DFT results

Q³ α-cristobalite SiO2(101) surface (4.9 SiOH nm⁻²), band of the O-H stretch of weakly hydrogen-bonded OH bonded to Si (the higher in wavenumber of 2 such; 2 modes per cell) at the reacting site before the step O-SiMe3* + AlMe3 → O-AlMe2* + SiMe4 (earlier: SiMe3(NMe2) binds at O-H and loses NMe2 as HNMe2), 1.6 nm² supercell | PBEsol | mean bond distance of the stretching bonds 0.980 Å
bixbyite In2O3 (Ia-3, cubic), pair made of Ti on the In site and N on the O site (TiIn–NO), charge +1, spin 1/2, on the In site with 6 O at a mean 2.19 Å, about C1 symmetry, nucleus: O with 4 In at 2.14 to 2.23 Å, 2.87 Å from the atom with the most spin | HSE06 (remark: this charge is never the stable one) | p contribution to the site's PAW-sphere spin magnetisation 0.024 electrons
planar-constrained hexagonal h-AlN with 12.5% of the cations replaced by Be and 12.5% by Ti, cell and ions relaxed to zero stress, single Al36Be6Ti6N48 SQS cell | HSE06 on r²SCAN+rVV10 geometries (remark: not checked against measurements) | VBM relative to wurtzite, aligned at the anions 1.05 eV | conduction band minimum relative to that of the wurtzite phase, anion-aligned 0.23 eV
P21/c monoclinic phase of Hf0.5Zr0.5O2 with Ho dopants at 18.8% of cation sites and charge-neutralizing O vacancies at 4.69% of sites, cell and ions relaxed to zero stress, single Hf13Zr13Ho6O61 SQS cell | r²SCAN+rVV10 | ECN of O 3.3 | d_mean(O), bond length 2.144 Å
anatase TiO2:Al,V (1 Al and 1 V at Ti sites, 16-formula-unit cell), most stable configuration found, fully relaxed, Pm symmetry, ideal anatase axes, a ≤ b | r²SCAN+rVV10 (remark: this method missed its lab check; the cell is polar, so this may be a frozen ferroelectric's response) | ω_soft (E ∥ a) 45 cm⁻¹ | polar soft-mode frequency ωSM along b 209 cm⁻¹ | soft-mode frequency along the c axis 323 cm⁻¹ | relative contribution of the soft mode to the lattice dielectric constant along a 0.45 | b-axis soft-mode contribution normalized to the b-axis ionic dielectric constant 0.18 | fractional soft-mode contribution to ε_ion along c 0.13
adsorbate-free W(110), intact adsorbed N2O, surface coverage 0.88 nm⁻² | r²SCAN on r²SCAN+rVV10 geometries (remark: at best metastable, as a reacted form is lower) | work function Φ of the adsorbate/substrate system 5.19 eV
interstitial oxygen near the interface between amorphous HfO2 and the underlying amorphous In3GaZn2O8, 5.1 Å from interface 1 in a-HfO2, coordinated by 3 Hf and 1 O in the +2 charge state and by 3 Hf in the -2 charge state | HISS (remark: one site in one model; the glass itself may hold the carrier; the defect moves or rebonds away from this site; the same calculation in HSE06 missed its lab check) | Fermi level above the amorphous In3GaZn2O8 VBM at which charge states +2 and 0 have equal formation energy 0.10 eV
cubic Y2O3 (Ia-3, cubic), pair made of Zr on the Y site and Hf on the Y site (ZrY–HfY), charge 0, on the Y site with 6 O at 2.25 to 2.33 Å, atom: Zr with 5 O at 2.09 to 2.36 Å, part of the defect | r²SCAN ΔSCF (remark: such values missed their lab check, which had only other elements) | Zr 3d core-level binding energy shift relative to substitutional Zr on the Y site in charge state +1 -1.95 eV | initial-state component of the Zr 3d XPS chemical shift, referenced to zirconium substituting for yttrium in the +1 charge state -1.26 eV | final-state relaxation contribution to the Zr 3d BE shift (reference: Zr on the Y sublattice at charge +1) -0.69 eV
amorphous In-Ga oxide (In:Ga = 1:1), O atom (bonded to 1 In and 2 Ga; 1.79 Å from the defect) at an O vacancy holding one H (charge +1; as H on metal; the missing O was bonded to 1 In and 2 Ga; nearest metals Ga at 1.6 Å, In at 2.1 Å, Ga at 2.1 Å, In at 3.5 Å and Ga at 3.7 Å) | LAK on r²SCAN geometries (remark: such values missed their lab check; a learned potential made the glass) | ¹⁷O QCC (C_Q) 5.42 MHz
bare Cu(110) substrate, ordered monolayer of the phosphonic acid C4H11O3P (R-PO(OH)2 → RPO3H* + ½ H2, R = butyl) | rev-vdW-DF2 (remark: this kind of calculation missed its lab check) | most favourable monolayer density in terms of energy per molecule (of 3.19, 3.72 and 4.46) 4.46 molecules/nm²
amorphous mixed oxide of indium, gallium and zinc in the atomic proportions 3:2:1, Ga atom (bonded to 4 O at 1.82 to 1.89 Å) (the lower in coupling of 2 such), sample 7, generated by quenching, no defect introduced | r2SCAN (remark: such values missed their lab check; a learned potential made the glass) | ⁷¹Ga NMR quadrupolar coupling parameter C_Q 14.0 MHz | asymmetry parameter of the nuclear quadrupole interaction 0.59
transition state for the insertion reaction HfF4 + SiF2 → Hf(SiF3)F3 in the gas phase, S = 0 pathway, step 2 of 2 | ωB97X-D3(BJ) | magnitude of the imaginary wavenumber 49 cm⁻¹ | overall charge on the first reactant's atoms by Hirshfeld (stockholder) partitioning 0.05 e
AlH(CH3)2 on Al/Co-terminated CoAl(110) with 3.3 preadsorbed CH2CHCH2 per nm², 0.91 nm² surface supercell | optB88-vdW//rev-vdW-DF2 (remark: the same calculation in rev-vdW-DF2 missed its lab check on clean surfaces) | E_ads (negative if bound) -2.34 eV
aqueous reaction of the H2PO4⁻ anion with Zn(OH)(H2O)2-OZn(OH)(H2O)2 (a model cluster for oxides of In, Ga, Zn or Sn, including IGZO and ITO) that breaks the Zn-O bond, 3 additional explicit water molecules, 1 M etchant, pathway in which the metal first binds the incoming group | r²SCAN-D4/SMD//B3LYP-D4 (remark: this method missed its lab check; the change with temperature is unreliable; the metal has fewer neighbors than in many solids, so may react far more easily than its film; the metal may hold too few waters; ωB97M-V's barriers on metals are below measured ones; forms with a further bridge, which can be much lower, were left out) | log₁₀(k_TST/s⁻¹) per bond (80 °C, [etchant] = 1 M) 10.1 | log₁₀(k_TST/s⁻¹) per bond (160 °C, [etchant] = 1 M) 10.6
amorphous mixed oxide of indium, gallium and zinc in the atomic proportions 2:1:3, O atom (bonded to 1 Ga and 2 Zn; to 1 In and 3 Zn without the defect; 2.83 Å from the defect) at interstitial H (charge -1; as H on metal; nearest metals Zn at 1.7 Å, Zn at 1.7 Å, Zn at 2.6 Å, Zn at 2.7 Å and Zn at 3.0 Å) | r2SCAN (remark: not checked against measurements; a learned potential made the glass; usually not the lowest form at this charge; includes a lasting rearrangement of the glass; without the cell's charged background, about 0.2 eV higher per unit of positive charge; with the core hole its sign may differ) | initial-state contribution to the O 1s binding energy shift from the average over O atoms in the defect-free film -0.33 eV | O 1s binding energy shift without final-state effects, relative to the same atom in the absence of the defect -0.55 eV
loss of SiH3 from adsorbed SiH3N(CH3)2, giving N(CH3)2* and SiH3*, on Si-terminated Mo3Si(110) already carrying 3.0 CO per nm², 1.35 nm² surface supercell | harmonic transition-state theory on r²SCAN+rVV10//rev-vdW-DF2 (remark: the same calculation in rev-vdW-DF2 missed its lab check on clean surfaces' barriers; may be too fast, as any rise to the separated fragments isn't counted) | log10 k_fwd (s⁻¹) at 200 °C -4.7 | log10 k_fwd (s⁻¹) at 300 °C -1.5 | log10 k_fwd (s⁻¹) at 400 °C 0.7 | log10 of the reactive sticking coefficient at 300 °C, neglecting site blocking by the layer -0.1